DFT results

At the HSE06+D3 level, C₂H₈FN₄O₄P in Cc (uniaxial [001] strain of -1.5%, laterally clamped) shows an average nearest-neighbor distance of 1.151 Å, a shortest bond length from F to its first coordination sphere of 1.572 Å and a maximum distance from F to its first-shell neighbors of 1.572 Å.

At the r2SCAN level, TiZr7 in Immm (on the lattice of ScZr7) shows an average nearest-neighbor distance of 2.958 Å and a mean distance between the titanium site and the 14 closest atoms of 3.312 Å.

At the r2SCAN level, BaHOBr in P63mc (on the lattice of SrHOBr) shows an average nearest-neighbor distance of 1.824 Å and a mean distance between the barium site and the 3 closest atoms of 2.548 Å.

At the r²SCAN+D3(BJ) level, Zr₃S₃Se₂Te in Cm (ε_biax = -4.5% in the (001) plane, all other strains zero) shows an average nearest-neighbor distance of 2.583 Å, a shortest bond length from Se to its first coordination sphere of 2.629 Å and a maximum distance from Se to its first-shell neighbors of 2.681 Å.

At the r2SCAN level, Zr4Fe7Ge6 in Im-3m (+4.5% biaxial strain in the (001) plane, other dimensions held) shows an average nearest-neighbor distance of 2.647 Å, a shortest bond length from Fe to its first coordination sphere of 2.546 Å and a maximum distance from Fe to its first-shell neighbors of 2.648 Å.

At the r2SCAN level, Ir₆MoNb in P-6m2 (uniaxial [1-100] strain of +2.4%, laterally clamped) shows an average nearest-neighbor distance of 2.727 Å, a shortest bond length from Ir to its first coordination sphere of 2.711 Å and a maximum distance from Ir to its first-shell neighbors of 2.881 Å.

At the PBEsol level, Pd₅Fe₂ in Immm (in the Fe₂Co₅ lattice) shows an average nearest-neighbor distance of 2.430 Å and a mean distance between the palladium site and the 12 closest atoms of 2.474 Å.

At the PBEsol level, Ni₄Pt₃Mn in P4/mmm (ε_biax = +1% in the (001) plane, all other strains zero) (remark: not the ground state) shows an average nearest-neighbor distance of 2.568 Å, a shortest bond length from Pt to its first coordination sphere of 2.608 Å and a maximum distance from Pt to its first-shell neighbors of 2.712 Å.

According to r2SCAN, InRu₂Ta in Fm-3m (+2.25% shear deformation between [110] and [001]) has an average nearest-neighbor distance of 2.709 Å, a shortest bond length from Ru to its first coordination sphere of 2.707 Å and a maximum distance from Ru to its first-shell neighbors of 2.775 Å.

At the PBEsol level, Mn3Co2Pt3Ni4 in P2/m (+2.25% shear strain between [100] and [010]) shows an average nearest-neighbor distance of 2.531 Å, a shortest bond length from Pt to its first coordination sphere of 2.535 Å and a maximum distance from Pt to its first-shell neighbors of 2.663 Å.

According to r2SCAN, Cd₄Au in I4/m (in the AuAg₄ lattice) has an average nearest-neighbor distance of 2.892 Å and a mean distance between the cadmium site and the 12 closest atoms of 2.906 Å.

At the r2SCAN level, FeMn₃Ge₂F₁₂ in C2 (in the Mn₃FeSn₂F₁₂ lattice) shows an average nearest-neighbor distance of 1.994 Å and a mean distance between the germanium site and the 6 closest atoms of 2.383 Å.